Computed values

r2SCAN meta-GGA gives a Zr$_4$N$_3$(31$\bar{1}$) slab (space group C2/m) (terminated by Zr$_4$N$_3$ over Zr$_4$N$_3$) an E$_{surf}$ of 1.6 J/m². r2SCAN meta-GGA gives a SrMo$_2$(PO$_4$)$_3$(10$\bar{1}$4) slab (space group R$\bar{3}$c) (terminated by O over O and Mo) an E$_{surf}$ of 0.9 J/m². r2SCAN meta-GGA gives a Sc$_2$Zr$_3$C$_4$(001) slab (space group C2/m) (terminated by Sc over C) an E$_{surf}$ of 1.5 J/m². r2SCAN meta-GGA gives the (010) surface of Ba4InNbO8 (space group Cmmm) (ending in O over Ba2O) an E$_{surf}$ of 0.6 J/m².